Computed values

| crystal | symmetry | system | method | remark | result |
|---|---|---|---|---|---|
| AlN | - | Bi atom occupying an Al lattice site | r²SCAN with HSE06 band edges | spin-orbit coupling matters here, and is left out; an unsure finite-size correction; the host's gap may be too narrow | trap level E_t − E_v (+/2+) 1.83 eV; trap depth E_c − E_t (+/2+) 3.77 eV |
| monoclinic HfO2 | P21/c | Cu on Hf's site, net spin 2 μB at charge -1 and 1 μB at charge -2, in a metastable form at charge -2 | DD-r²SCAN | the spin is unsure | trap level E_t − E_v (2-/-) 2.15 eV; trap depth E_c − E_t (2-/-) 4.43 eV |
| cadmium atom replacing tin in a free-standing 1T-SnSe2 monolayer | - | - | dielectric-dependent range-separated hybrid r²SCAN | such values missed their lab check | trap level E_t − E_v (-/0) 1.56 eV; trap depth E_c − E_t (-/0) 0.80 eV; (0/-1) transition level referenced to vacuum -5.48 eV; trap level E_t − E_v (2-/-) 1.84 eV; trap depth E_c − E_t (2-/-) 0.53 eV; (-1/-2) transition level referenced to vacuum -5.21 eV |
| γ-InSe | R3m | interstitial Cu | HSE06 + a hydrogenic model with r²SCAN's band mass | a lower state may be missing; less sure for a partly filled d or f shell; this method missed its lab check | trap level E_t − E_v (0/+) 1.14 eV; trap depth E_c − E_t (0/+) 0.02 eV |